Simulation summary

Task: estimate the r2SCAN result for silicon at the aluminum position (site 1 of 3) in Al3GaO6 (space group R3) (sublattice concentration 1/12) (remark: doubtful: it includes the strain energy of another functional's geometry).
Answer: substitution energy 4.9 eV

Q: What does HSE06+D3(BJ) give for NbO10Ta2V (space group Pm)?
A: The calculated widest gap near the Fermi level is 2.813 eV and the calculated gap between filled and empty levels is 2.813 eV.